Simulation summary

- Cd2PdBr8 [C2/m]: r2SCAN+rVV10 field gradient Vzz (Cd) 8.58 ×10²¹ V/m², field gradient's asymmetry (Cd) 0.22
- Hf2Ni9Te [#123]: r²SCAN field gradient Vzz (Hf) 1.66 ×10²¹ V/m², field gradient's asymmetry (Hf) 0.00, quadrupole coupling size (Hf) 135 MHz, highest NQR line (Hf) 28.9 MHz, field gradient Vzz (Te) 4.80 ×10²¹ V/m², field gradient's asymmetry (Te) 0.00
- Zr2PI2 [P-3m1]: r2SCAN+rVV10 field gradient Vzz (I) 7.76 ×10²¹ V/m², field gradient's asymmetry (I) 0.00, quadrupole coupling size (I) 129 MHz, highest NQR line (I) 38.7 MHz
- SrGaAtO6 [#163]: r²SCAN field gradient Vzz (Sr) -4.18 ×10²¹ V/m², field gradient's asymmetry (Sr) 0.00, quadrupole coupling size (Sr) 30.8 MHz, highest NQR line (Sr) 5.14 MHz, field gradient Vzz (Ga) 1.23 ×10²¹ V/m², field gradient's asymmetry (Ga) 0.00
- CaU(PO4)2 [#62]: r2SCAN+U field gradient Vzz (Ca) 2.08 ×10²¹ V/m², field gradient's asymmetry (Ca) 0.35, quadrupole coupling size (Ca) 2.06 MHz, highest NQR line (Ca) 0.435 MHz
- Ca2Mg2Zn [#36]: r²SCAN field gradient Vzz (Zn) 3.08 ×10²¹ V/m², field gradient's asymmetry (Zn) 0.92, quadrupole coupling size (Zn) 9.09 MHz, highest NQR line (Zn) 2.44 MHz
- MgInGa4 [Immm]: r²SCAN field gradient Vzz (Mg) -0.96 ×10²¹ V/m², field gradient's asymmetry (Mg) 0.22, quadrupole coupling size (Mg) 4.60 MHz, highest NQR line (Mg) 1.37 MHz, field gradient Vzz (In) -9.67 ×10²¹ V/m², field gradient's asymmetry (In) 0.44
- CrRhTiO6 [#102]: r2SCAN+U field gradient Vzz (Ti) 2.08 ×10²¹ V/m², field gradient's asymmetry (Ti) 0.35, quadrupole coupling size (Ti) 12.4 MHz, highest NQR line (Ti) 2.63 MHz
- La4Ni3Cu [Pmm2]: r²SCAN field gradient Vzz (Cu) 5.36 ×10²¹ V/m², field gradient's asymmetry (Cu) 0.63, quadrupole coupling size (Cu) 28.5 MHz, highest NQR line (Cu) 15.2 MHz
- AgBSe2 [#122]: r²SCAN field gradient Vzz (Se) -26.6 ×10²¹ V/m², field gradient's asymmetry (Se) 0.84
- KNaLaTaO5 [P4/nmm]: r²SCAN field gradient Vzz (K) 1.67 ×10²¹ V/m², field gradient's asymmetry (K) 0.00, quadrupole coupling size (K) 2.43 MHz, highest NQR line (K) 1.22 MHz, field gradient Vzz (Na) 0.61 ×10²¹ V/m², field gradient's asymmetry (Na) 0.00
- AcSc(PO4)2 [#164]: r²SCAN field gradient Vzz (Sc) -2.67 ×10²¹ V/m², field gradient's asymmetry (Sc) 0.00, quadrupole coupling size (Sc) 14.2 MHz, highest NQR line (Sc) 3.05 MHz, field gradient Vzz (Ac) -37.2 ×10²¹ V/m², field gradient's asymmetry (Ac) 0.00
- C14H12CdN4O2S2 [P-1]: r2SCAN+rVV10 field gradient Vzz (Cd) 7.25 ×10²¹ V/m², field gradient's asymmetry (Cd) 0.15
- Tl3In3GeBr8 [#166]: r2SCAN+rVV10 field gradient Vzz (Ge) 0.036 ×10²¹ V/m², field gradient's asymmetry (Ge) 0.00, quadrupole coupling size (Ge) 0.171 MHz, highest NQR line (Ge) 0.028 MHz
- Nb8Ge [#69]: r²SCAN field gradient Vzz (Ge) -1.93 ×10²¹ V/m², field gradient's asymmetry (Ge) 0.58, quadrupole coupling size (Ge) 9.17 MHz, highest NQR line (Ge) 1.49 MHz
- C21H14F2OS [#4]: r2SCAN+rVV10 field gradient Vzz (O) 14.5 ×10²¹ V/m², field gradient's asymmetry (O) 0.38, quadrupole coupling size (O) 8.99 MHz, highest NQR line (O) 2.63 MHz, field gradient Vzz (S) -26.7 ×10²¹ V/m², field gradient's asymmetry (S) 0.66